r2SCAN predicts that interstitial Na at the perfect screw dislocation in Si (Fd3̄m) (Burgers vector 1/2⟨110⟩, line along ⟨110⟩, core structure: glide set, reconstructed with a double period, one defect per 15.4 Å of line) (remark: this method missed its lab check; the clean core has a lower form, which was corrected for) has a binding energy to the dislocation in charge state +1 (positive = attractive) of 1.37 eV. PBE0-D3(BJ) on r2SCAN+rVV10 geometries gives one Kr atom in Ta₂O₅ (amorphous) (min.-energy site, 1 cell, d(center–nearest atom) = 2.49 Å in pristine glass, min. contact d(Kr···O) = 2.79 Å) (remark: not checked against measurements; a learned potential made the glass) a solution energy E_sol (gas-phase reference, negative = bound) of 0.61 eV. HSE06 on r2SCAN geometries gives an O atom (bonded to 3 In and 1 Ga; 2.75 Å from the defect) at an O vacancy (charge +2; the missing O was bonded to 2 In and 1 Ga; nearest metals Ga at 2.3 Å, In at 2.5 Å, Zn at 2.6 Å, In at 2.9 Å and Zn at 3.2 Å) in non-crystalline InGaZnO₄ formed by cooling at 3 kelvin per picosecond (remark: such values missed their lab check; a learned potential made the glass; includes a lasting rearrangement of the glass) a ¹⁷O QCC (C_Q) of 2.90 MHz. r2SCAN on r2SCAN+rVV10 geometries gives a C atom (in a molecule with no bond to the surface; bonded to 2 O and C) of intact adsorbed EtCOOH on NH₂/NH-terminated β-Si₃N₄(0001) with 6.0 NH₂ nm⁻² and 6.0 NH nm⁻² (adsorbed at a surface density of 0.67 × 10¹⁴ per cm²) a C Bader charge (ground state) of 1.64 e. HSE06 on r2SCAN geometries gives a hydroxyl's O at interstitial H (charge +1) in amorphous multicomponent oxide with In, Ga and Zn cations in a mole ratio of 2:2:1 (remark: such values missed their lab check; a learned potential made the glass; some sites include a lasting rearrangement of the glass) a mean magnitude of the nuclear quadrupole coupling constant C_Q of ¹⁷O over the 4 sites bonded to 3 In of 4.31 MHz. LDA on rescaled PBEsol geometries gives the Co solute atom at the (111) surface of Cu (Fm3̄m) (12.4 Å terraces separated by type-A steps on unreconstructed (557), one Co for every 7.6 Å of step, taking Co embedded at a topmost-layer Cu site in the terrace center as the reference) (remark: not checked against measurements) a site energy for substitution of a step-edge Cu atom of 0.29 eV, an E_site (solute replacing top-layer Cu at the step foot) of -0.07 eV, a site energy E_site as an adatom attached to the step edge (bulk reference for the extra host Cu atom) of 0.79 eV and a relative energy of the adatom-on-terrace configuration (additional Cu atom taken at the bulk energy per atom) of 1.77 eV. HISS predicts that a C dopant on an O site in hexagonal La₂O₃ (net magnetization 0 μB (q = +4), 1 μB (q = +3), metastable geometry for q = +4) (remark: one charge is never the lowest (negative U); this method missed its lab check) has a (4+/3+) transition level above the valence band of 3.20 eV and a (4+/3+) transition level below the conduction band of 2.69 eV. r2SCAN gives an Ir dopant on an Al site in AlN (net magnetization 2 μB (q = -2), 1 μB (q = -3), metastable geometry for q = -3) (remark: such barriers missed their lab check, and real ones can be far lower) a classical barrier for electron capture at charge state -2 (configuration-coordinate diagram) of 0.06 eV and a nonradiative electron capture barrier in the Marcus approximation, charge state -2 before capture of 0.06 eV. HSE06 predicts that Hf on Zr's site next to N on O's site in monoclinic ZrO2 (P21/c) (charge 0, spin 1/2, on the O site with 3 Zr at a mean 2.09 Å, about C1 symmetry, nucleus: Zr with 6 O at 2.07 to 2.28 Å and 1 N at 2.12 Å, 2.12 Å from the atom with the most spin) (remark: this charge is never the stable one; the isotropic part is numerically unsure by about 3 MHz; the isotropic part lacks core polarization) has an a_iso(⁹¹Zr) of 13.8 MHz. r2SCAN molecular dynamics gives one impact of a neutral 25 eV Ar atom on hydroxylated monoclinic HfO₂ (1̄11) with terminal and bridging OH densities of 2.3 and 2.3 nm⁻², after substitution of F for OH at 4.6 nm⁻² (incident along the surface normal, aim point 0.1 Å from the topmost Hf, trajectory 1.88 Å from F (0.6 Å above the top) and 0.10 Å from Hf (0.4 Å below the top), T = 0 K, depth measured down from the topmost host atom (negative above)) (remark: one trajectory, not a mean) a shortest projectile–atom distance in the 1.2 fs snapshot of 3.94 Å, a shortest projectile–atom distance in the 7.1 fs snapshot of 3.39 Å, a shortest projectile–atom distance in the 13 fs snapshot of 2.87 Å, a shortest projectile–atom distance in the 18.9 fs snapshot of 2.43 Å, a shortest projectile–atom distance in the 24.9 fs snapshot of 1.84 Å and a shortest projectile–atom distance in the 30 fs snapshot of 1.56 Å. r2SCAN gives substitutional O in diamond (C) (charge -2, Cs but nearly C2v symmetry, atom: the defect's O, with 2 C as neighbours) an angle between two O–C bonds at the central oxygen atom of 130 °. r2SCAN-D4//ωB97X-D3(BJ) gives the gas-phase ion-pair formation e⁻ + La(OH)(OiPr)2 → La(OH)(OiPr)⁺ + OiPr⁻ + e⁻ (remark: not checked against measurements) a 0 K thermochemical limit for the reaction of 7.59 eV. PBEsol on HSE06 geometries predicts that a Ge dopant on an Y site paired with an interstitial H atom in cubic Y₂O₃ (Ia3̄) (charge -1, spin 1/2, on the Y site with 6 O at a mean 2.28 Å, about C1 symmetry, nucleus: Y with 6 O at 2.13 to 2.37 Å, 3.42 Å from the atom with the most spin) (remark: this charge is never the stable one; the isotropic part lacks core polarization) has a ⁸⁹Y isotropic hyperfine coupling constant of -4.43 MHz and an A_dip(⁸⁹Y) (A∥ = A_iso + 2A_dip) of -1.12 MHz. r2SCAN gives one additional S atom incorporated in an amorphous Ti₃₅Si₂₂N₄₃ matrix (individual cell, minimum-energy site, local environment: Ti at 2.42, 2.45, 2.49, 2.59 Å) (remark: a most stable site has a host atom moved to another place, and a lower one may have been missed; a learned potential made the glass) a ν_min of the three S modes (host fixed) of 219 cm⁻¹, a partial-Hessian vibrational frequency (only the S atom displaced, middle of three modes) of 298 cm⁻¹ and a frequency of the highest of three localized S vibrations with the host held fixed of 336 cm⁻¹. r2SCAN-D4/SMD//B3LYP-D4 predicts that Si–O bond cleavage in SiH₂(OSiH₃)–OSiH₃ (hydrogen silsesquioxane cluster model) by F⁻ in aqueous solution (explicit solvation by 3 further H2O, 1 mol dm⁻³ etchant, by an associative mechanism) (remark: this method missed its lab check; rough, as its top isn't a saddle) has a ΔG‡ at 25 °C (maximum rise in G from the reactants or any prior minimum) of 60.6 kJ mol⁻¹ and a common logarithm of the transition-state theory (TST) rate per bond per second in 1 molar etchant at 25 °C of 2.2. r2SCAN on HSE06 geometries gives a Li dopant on a Ga site paired with an interstitial Li atom in GaN (charge +1, spin 1, about Cs symmetry, nucleus: Ga with 4 N at 1.92 to 1.94 Å, 1.94 Å from the atom with the most spin, mean of 2 alike) (remark: the isotropic part lacks core polarization; in a test radical the isotropic part was over 25% off the all-electron value) a gallium-69 contact hyperfine constant of -51.4 MHz and a dipolar hyperfine coupling T(⁶⁹Ga) (A∥ = A_iso + 2T) of 1.06 MHz. ωB97M-V//PBE0-D3(BJ) gives the gas-phase reaction CH3CH2N(CH3)CH3 → CH3CH2NCH3 + CH3 (remark: not checked against measurements) a reaction enthalpy at 298 K of 322.8 kJ mol⁻¹. harmonic transition-state theory on r2SCAN+rVV10//rev-vdW-DF2 predicts that Ir(hfac)(ads) + O(ads) → Ir(CF₃C(O)CC(CF₃)O)(ads) + OH(ads) on Ir(100) (hfac: hexafluoroacetylacetonate) (remark: the same calculation in rev-vdW-DF2 missed its lab check on barriers) has a log10 of the forward reaction rate per site in s⁻¹ at unit coverages and 200 °C of 1.7, a log10 of the forward reaction rate per site in s⁻¹ at unit coverages and 300 °C of 3.8, a log10 of the forward reaction rate per site in s⁻¹ at unit coverages and 400 °C of 5.3 and a log10 kb (s⁻¹ per site, unit coverages) at 300 °C of -0.1. LAK on r2SCAN geometries predicts that a Zn atom (bonded to 5 O; 3.96 Å from the defect) at an O vacancy holding two H (charge +2; as one H on metal and a hydroxyl; the missing O was bonded to 3 In; nearest metals In at 2.0 Å, In at 2.1 Å, In at 2.3 Å, Zn at 3.4 Å and In at 3.6 Å) in amorphous In-Zn-O with In:Zn = 5:1 (remark: such values missed their lab check; a learned potential made the glass; the sign means little, as η is near 1) has a ⁶⁷Zn quadrupolar coupling constant C_Q of 20.4 MHz. PBEsol on r2SCAN geometries gives interstitial Cd (Cdᵢ) diffusion in TaB₂ (P6/mmm) (remark: not checked against measurements) an Em in the (001) plane of 2.56 eV, an upper bound on the 3D migration barrier of 4.67 eV, a solution energy at the highest saddle point, relative to bulk Cd of 13.93 eV, a true interstitial energy above the ground-state configuration on a host lattice site of 2.63 eV and a direct interstitial hopping barrier (no intermediate substitutional configuration) of 2.08 eV. r2SCAN+rVV10 predicts that the band of the Si-O stretch of OH bonded to Si (mixed with the bend of OH bonded to Si; motion of the slab's own bonds; the lower in wavenumber of 2 such; 2 modes per cell) at the reacting site after the step Hf-O-H* + HfCl4 → Hf-O-HfCl3* + HCl (earlier: HfCl4 binds at O-H and loses Cl as HCl, then H2O replaces the grafted group's Cl with OH, releasing HCl (three times)) on low-cristobalite SiO₂(101) (single-silanol coverage: 4.9 nm⁻²) (computational cell 1.6 nm² in area) (remark: the product may have lower forms) has a mean bond length ⟨r⟩ of the stretching bonds of 1.626 Å, a Cartesian force constant of the bonded pair projected onto the bond axis of 26.7 eV/Å² and an assigned motion's contribution to the vibrational band of 42 %. HSE06 predicts that a Si dangling bond back-bonded to three O atoms near the SiO₂/Si(110) interface (4.3 Å into the amorphous SiO2 from interface 2, total charge 0, reaction: Si-H + HCl → Si-Cl + H2) (remark: one path at one site in one model; not checked against measurements) has a barrier height for the reverse reaction of 2.56 eV. LAK on r2SCAN geometries predicts that Be-doped AlAs (F-43m, 3.4×10²⁰ cm⁻³, 1.56% of Al sites substituted) (periodically repeated neutral dopants, lattice constants fixed at the undoped r2SCAN values, no SOC) (remark: the same calculation in HSE06 missed its lab check) has a m*_opt (holes) of 0.565 m₀ and a ħω_p of 0.913 eV. r2SCAN gives one additional N atom incorporated in an amorphous W₂C matrix (single model, ground-state site, W neighbours (2.02, 2.05, 2.07, 2.13, 2.55 Å), ZPE not included) (remark: not checked against measurements; a most stable site has a host atom moved to another place, and a lower one may have been missed; a learned potential made the glass) an absorption energy per atom at the most stable site relative to N₂ gas of -1.39 eV.